Computed values

Ba4PBiO [I4mm]
functional: DFT-PBEsol
C13: 22.10 GPa
C33: 66.35 GPa
C44: 14.60 GPa
Hill-averaged Poisson ratio: 0.297
polycrystalline P-wave velocity: 3.272 km/s
aggregate shear-wave velocity V_S: 1.758 km/s

LaRhSr2 [R3m, No. 160]
functional: DFT-PBEsol
C13: 10.61 GPa
C33: 35.14 GPa
C44: 6.41 GPa
Hill-averaged Poisson ratio: 0.316
polycrystalline P-wave velocity: 2.689 km/s
aggregate shear-wave velocity V_S: 1.394 km/s

ordered Sn0.4Ge0.6Te [R3m, No. 160]
functional: rVV10
C13: 21.36 GPa
C33: 36.94 GPa
C44: 21.25 GPa
Hill-averaged Poisson ratio: 0.253

AlCuPt2 [I4/mmm, No. 139]
functional: DFT-PBEsol
C13: 191.1 GPa
C33: 265.6 GPa
C44: 104.4 GPa
Hill-averaged Poisson ratio: 0.335
polycrystalline P-wave velocity: 4.748 km/s
aggregate shear-wave velocity V_S: 2.364 km/s

HfMgSc2 [R-3m, No. 166]
functional: DFT-PBEsol
C13: 22.37 GPa
C33: 134.9 GPa
C44: 28.72 GPa
Hill-averaged Poisson ratio: 0.289
polycrystalline P-wave velocity: 4.282 km/s
aggregate shear-wave velocity V_S: 2.332 km/s

AgZn2GaS4 [I-42m]
functional: DFT-PBEsol
C13: 64.45 GPa
C33: 97.13 GPa
C44: 38.63 GPa
Hill-averaged Poisson ratio: 0.334
polycrystalline P-wave velocity: 5.025 km/s
aggregate shear-wave velocity V_S: 2.507 km/s

As4BeGe2Zn [I-4, No. 82]
functional: DFT-PBEsol
C13: 49.77 GPa
C33: 117.2 GPa
C44: 58.30 GPa
Hill-averaged Poisson ratio: 0.235
polycrystalline P-wave velocity: 5.089 km/s
aggregate shear-wave velocity V_S: 2.994 km/s

SrZnO2 [R-3m]
functional: vdW-DF-cx
C13: 57.44 GPa
C33: 207.2 GPa
C44: 4.46 GPa
Hill-averaged Poisson ratio: 0.403

AgAlZr [P-6m2, No. 187]
functional: DFT-PBEsol
C13: 85.21 GPa
C33: 145.2 GPa
C44: 66.07 GPa
Hill-averaged Poisson ratio: 0.280
polycrystalline P-wave velocity: 5.388 km/s
aggregate shear-wave velocity V_S: 2.980 km/s

Co3Pt3Ti2 [R-3m, No. 166]
functional: DFT-PBEsol
C13: 119.7 GPa
C33: 444.6 GPa
C44: 113.0 GPa
Γ-point frequency of the computational cell's topmost phonon branch: 287.0 cm^-1
largest local spin magnetic moment μ_spin: 1.078 μ_B
Hill-averaged Poisson ratio: 0.271

F6Li2Te [P-31m, No. 162]
functional: DFT (r2SCAN)
C13: 46.86 GPa
C33: 105.6 GPa
C44: 47.50 GPa
Hill-averaged Poisson ratio: 0.263
polycrystalline P-wave velocity: 5.119 km/s
aggregate shear-wave velocity V_S: 2.904 km/s

Co2Ga3Ni [P-3m1, No. 164]
functional: DFT-PBEsol
C13: 110.4 GPa
C33: 339.7 GPa
C44: 42.23 GPa
largest local spin magnetic moment μ_spin: 0.546 μ_B
Hill-averaged Poisson ratio: 0.391
polycrystalline P-wave velocity: 5.146 km/s